Calculated properties

Q: What does ωB97M-V//r2SCAN+rVV10 give for the reaction O-H* + Ru(tmm)(CO)3 → O-Ru(CO)3(tmm·H)* (Ru(tmm)(CO)3 = tricarbonyl(trimethylenemethane)ruthenium) at a full inhibitor layer of 2,2,6,6-tetramethyl-3,5-heptanedione (enol) (bound by Hthd + OH* → C11H19O2* + H2O; 1.4 per nm²) on amorphous SiO₂ film surface with an areal OH density of 4.1/nm² (1.45 nm² cell) (remark: not checked against measurements; one patch of a glass that a learned potential made; the reference layer relaxed to a lower form; the slab has a lower form)?
A: The ΔEr for forming the adsorbed products from the non-interacting reactants is 0.35 eV.

Task: estimate the rev-vdW-DF2 result for the reaction Al(Me-amd)* → Al* + Me-amd* on Ru(0001) (Me-amd: N,N'-dimethylacetamidinate) (remark: this method puts whole depositions too far uphill).
Answer: reaction energy for separately adsorbed reactants and products 0.23 eV

Q: What does RPBE//rev-vdW-DF2 give for the conversion of surface-bound MoCl₄ and AlH₃ into surface-bound AlH₃Cl and MoCl₃ on Mo(110) (remark: this method puts whole depositions too far uphill; a bond is so stretched that an adsorbate may be little more than its pieces)?
A: The reaction energy for separately adsorbed reactants and products is 0.26 eV.

Task: estimate the r2SCAN+rVV10//rev-vdW-DF2 result for the reaction CH3NH2* → CH3NH* + H* on Si-terminated ZrSi2(021) (axes c < a < b) (remark: not checked against measurements).
Answer: reaction energy for separately adsorbed reactants and products -1.25 eV

Q: What does ωB97M-V//r2SCAN+rVV10 give for the reaction nPrCOOH → C4H7O2* + H* (by O-H scission; nPrCOOH = butanoic acid) on amorphous Al2O3 with 7.2 OH per nm² (1.11 nm² cell) (remark: not checked against measurements; one patch of a glass that a learned potential made; the slab has a lower form)?
A: The ΔEr for forming the adsorbed products from the non-interacting reactants, with the surface annealed is -1.56 eV.

Q: What does HSE06-D3(BJ)//r2SCAN+rVV10 give for the reaction Cl* + H* → HCl(g) (recombinative desorption) at the two atoms of one dimer (In-Cl and P-H) on otherwise adsorbate-free InP(001) in the 2×4 mixed-dimer structure (2.77 nm² cell) (remark: not checked against measurements)?
A: The net reaction energy to the desorbed, separated products is 1.60 eV.

Task: estimate the r2SCAN+rVV10 result for the reaction Si-H + H2 → Si-H + H2 of one molecule with one Si-H bond in hydrogenated amorphous silicon nitride (SiN:H) with 20% H (modelled as Si44N62H26) (lowest found in a search over such bonds) (remark: this method missed its lab check on reaction energies; the glass is a bond-switching model; an exchange, so it measures only a rearrangement of the glass).
Answer: E(reacted glass) + E(gas-phase by-product) − E(pristine glass) − E(gas-phase reactant) 0.00 eV

Q: What does r2SCAN+rVV10 give for the reaction NH2* + H* → NH3(g) (recombinative desorption) at an adatom and the nearest rest atom (N-H and In-NH2) on otherwise H-terminated InN(0001)-(2×2) with N adatoms (1.30 nm² cell) (remark: not checked against measurements)?
A: The reaction energy ΔE before by-product desorption, products adsorbed is 1.63 eV.

Q: What does rev-vdW-DF2//r2SCAN+rVV10 give for the reaction O-H* + Hf(MeCp)2Me2 → O-Hf(MeCp)Me2* + MeCpH (Hf(MeCp)2Me2 = dimethylbis(methylcyclopentadienyl)hafnium) at a full inhibitor layer of bis(dimethylamino)dimethylsilane (bound by SiMe2(NMe2)2 + H* → SiC4H12N* + C2H7N; 1.7 per nm²) on amorphous HfO2 with 6.7 OH per nm² (1.19 nm² cell) (remark: not checked against measurements; a surface atom is drawn up, over an unknown barrier; one patch of a glass that a learned potential made)?
A: The ΔEr for forming the adsorbed products from the non-interacting reactants is 2.06 eV and the ΔEr for non-interacting reactants going to non-interacting products is 1.24 eV.

Task: estimate the r2SCAN+rVV10//rev-vdW-DF2 result for the reaction Ni(PF3)4* → Ni(PF3)3* + PF3* on Al/Ni-terminated NiAl(110) precovered with 4.9 Al(CH3) per nm² (1.64 nm² cell) (remark: this method puts whole depositions too far uphill).
Answer: reaction energy for separately adsorbed reactants and products -1.27 eV

Task: estimate the rev-vdW-DF2 on r2SCAN+rVV10 geometries result for the reaction Si-O + NH3 → Si-NH2 + H-O of one molecule with one Si-O bond in OSG (SiCOH) with two methyl groups per three Si atoms (modeled as Si₂₇C₁₈O₄₅H₅₄) (lowest found in a search over such bonds) (remark: the same calculation in r2SCAN+rVV10 missed its lab check on reaction energies; the glass is a bond-switching model).
Answer: energy of reaction from the separated gas molecule and glass, negative when energetically favored 0.00 eV

Q: What does optB88-vdW//rev-vdW-DF2 give for the reaction Al(CH3)3* + TaCl5* → Al(CH3)3Cl* + TaCl4* on Al-terminated Al3Ta(110) (remark: this method puts whole depositions too far uphill; the program warned about an electronic state)?
A: The reaction energy for separately adsorbed reactants and products is -0.70 eV.

Q: What does optB88-vdW//rev-vdW-DF2 give for the surface reaction Al(N(CH₃)₂)_ads → Al_ads + N(CH₃)₂_ads on Al/Sc-terminated Al₃Sc(111) (remark: this method puts whole depositions too far uphill)?
A: The reaction energy for separately adsorbed reactants and products is -0.01 eV.

Task: estimate the r2SCAN+rVV10 result for the reaction Si-C + HF → Si-F + H-C of one molecule with one Si-C bond in a-SiOCN containing 11 at.% H (Si₄₀O₄₀N₁₈C₁₀H₁₄ cell) (at one 1.98 Å bond picked for a low product, with the attacked Si bonded to 3 O and 1 C, and the leaving C to 2 H and 2 Si at angles of 101°, 102° and 140° to the bond) (remark: this method missed its lab check on reaction energies; the glass is a bond-switching model).
Answer: energy of reaction from the separated gas molecule and glass, negative when energetically favored -3.55 eV

Task: estimate the r2SCAN+rVV10//rev-vdW-DF2 result for SiH₂N(CH₃)₂(ads) → SiHN(CH₃)₂(ads) + H(ads) on C54-TiSi₂(131) (Si/Ti termination, a < b < c) (remark: not checked against measurements).
Answer: reaction energy for separately adsorbed reactants and products -0.03 eV

Q: What does rev-vdW-DF2 give for dissociation of adsorbed RuCl₃ into RuCl₂* and Cl* on Al-terminated RuAl(100) (remark: this method puts whole depositions too far uphill; a bond is so stretched that an adsorbate may be little more than its pieces)?
A: The reaction energy for separately adsorbed reactants and products is -0.58 eV.

Q: What does rev-vdW-DF2//r2SCAN+rVV10 give for the reaction N-H* + Hf(MeCp)2Me(OMe) → N-Hf(MeCp)2Me* + MeOH (Hf(MeCp)2Me(OMe) = methoxo(methyl)bis(methylcyclopentadienyl)hafnium) on amorphous Si₃N₄ film surface with NH₂ and NH site densities of 4.3 and 4.3 nm⁻², respectively (1.16 nm² cell) (remark: not checked against measurements; its edge-sharing tetrahedra may be unusually reactive; one patch of a glass that a learned potential made; the slab has a lower form)?
A: The ΔEr for forming the adsorbed products from the non-interacting reactants is -0.27 eV, the ΔEr for non-interacting reactants going to non-interacting products is -0.03 eV and the gaseous product desorption energy is 0.24 eV.

Q: What does optB88-vdW//rev-vdW-DF2 give for dissociation of adsorbed SiHF₂ into adsorbed SiHF and an adsorbed F atom on Si-terminated PtSi(011) (axes b < a < c) (remark: not checked against measurements)?
A: The reaction energy for separately adsorbed reactants and products is -0.15 eV.

Task: estimate the r2SCAN+rVV10//rev-vdW-DF2 result for the reaction Cu(dmap)2* → Cu(CH3N(CH3)CH2C(CH3)O)(dmap)* + H* on Cu(111) (dmap: 1-dimethylamino-2-propoxide) (remark: this method puts whole depositions too far uphill).
Answer: reaction energy for separately adsorbed reactants and products 0.08 eV

Task: estimate the rev-vdW-DF2//r2SCAN+rVV10 result for the reaction MoCl5 → MoCl4* + Cl* at a full inhibitor layer of 1-hexyne (bound by BuCCH → C6H9* + ½ H2; 5.6 per nm²) on bare TiN(100) slab (1.78 nm² cell) (remark: not checked against measurements; the inhibitors move aside, over an unknown barrier).
Answer: ΔEr for forming the adsorbed products from the non-interacting reactants -2.51 eV

Task: estimate the HSE06-D3(BJ)//r2SCAN+rVV10 result for the reaction PH2C(CH3)3(g) → PHC(CH3)3* + H* (dissociative adsorption) at the two atoms of one dimer (bare As and bare As) on clean GaAs(001)-c(4×4)β (the dimer is the middle one of its block, 1.28 nm² cell) (remark: not checked against measurements; other bonds change too).
Answer: reaction energy relative to the separated reactants 0.76 eV

Q: What does RPBE//rev-vdW-DF2 give for NH_ads → H_ads + N_ads on tetragonal-phase WSi₂(112), Si-terminated (remark: not checked against measurements)?
A: The reaction energy for separately adsorbed reactants and products is -0.17 eV.

Task: estimate the RPBE//rev-vdW-DF2 result for the formation of SiH₃* and HF* from SiH₄* and F* on the Si-terminated (011) facet of MnP-type RhSi (b < a < c setting) (remark: not checked against measurements).
Answer: reaction energy for separately adsorbed reactants and products 0.56 eV

Task: estimate the HSE06-D3(BJ)//r2SCAN+rVV10 result for the reaction SiH2Cl2 → SiH2Cl* + Cl* (opening one of the surface's Si-Ge bonds) on Si₀.₅Ge₀.₅(100)-(2×1) with the dangling bond of each dimer atom saturated by one Cl (1.22 nm² cell) (remark: not checked against measurements; one random arrangement of the alloy).
Answer: ΔEr for forming the adsorbed products from the non-interacting reactants 1.15 eV

Task: estimate the RPBE//rev-vdW-DF2 result for the dissociation step MoO(HCl)(NH)Cl₃(ad) → MoO(NH)Cl₃(ad) + HCl(ad) on β-Mo₂N(001) with mixed Mo/N termination (remark: this method puts whole depositions too far uphill).
Answer: reaction energy for separately adsorbed reactants and products -1.42 eV

Q: What does optB88-vdW//rev-vdW-DF2 give for the reaction cyclo[CH2CH2CH2CH2CH]* → cyclo[CH2CH2CH2CHCH]* + H* on Si-terminated CoSi2(111) (remark: not checked against measurements)?
A: The reaction energy for separately adsorbed reactants and products is 0.52 eV.

Task: estimate the rev-vdW-DF2 result for the surface reaction CHNH₂_ads → CHNH_ads + H_ads on single-crystal Rh(111) (remark: not checked against measurements).
Answer: reaction energy for separately adsorbed reactants and products -0.09 eV

Q: What does r2SCAN+rVV10 give for the etch step (*C)2SiH2 + H(g) → (*C)SiH2• + *CH (H• breaking the Si-C back bond, from the C side; once the site has reacted with 1 H2) on H/4H-SiC(0001) at a coverage of one H on every surface Si site (0.98 nm² cell) (remark: not checked against measurements; on the hexagonally stacked one of this polytype's two terraces; other bonds change too)?
A: The reaction energy from separated reactants to product is -0.27 eV.

Task: estimate the RPBE//rev-vdW-DF2 result for the reaction CH3C* + O* → CH2C* + OH* on W(110) (remark: not checked against measurements).
Answer: reaction energy for separately adsorbed reactants and products 1.42 eV

Task: estimate the r2SCAN+rVV10 result for the reaction Si-F + HCl → Si-Cl + HF of one molecule with one Si-F bond in fluorine-doped silicate glass (SiOF) with 7 at% F (Si₃₆F₈O₆₈ supercell) (at one 1.58 Å bond picked for a low transition state, with the attacked Si bonded to F at 1.58, O at 1.61, O at 1.61 and O at 1.61 Å, and the leaving F to 1 Si) (remark: this method missed its lab check on reaction energies; the glass is a bond-switching model).
Answer: E(reacted glass) + E(gas-phase by-product) − E(pristine glass) − E(gas-phase reactant) 0.47 eV

Q: What does optB88-vdW//rev-vdW-DF2 give for the reaction Rh(CH3C(O)CC(CH3)O)(acac)2* → Rh(acac)2* + CH3C(O)CC(CH3)O* on Al/Rh-terminated RhAl(110) (acac: acetylacetonate) (remark: this method puts whole depositions too far uphill; the surface itself rearranges; close to its periodic image, so may depend on the cell's size)?
A: The reaction energy for separately adsorbed reactants and products is 0.13 eV.

Q: What does r2SCAN+rVV10//rev-vdW-DF2 give for the reaction SiHN(C(CH3)(NCH3))(CH3)* → SiN(C(CH3)(NCH3))(CH3)* + H* on Si-terminated IrSi(011) (axes b < a < c) (remark: not checked against measurements)?
A: The reaction energy for separately adsorbed reactants and products is -0.05 eV.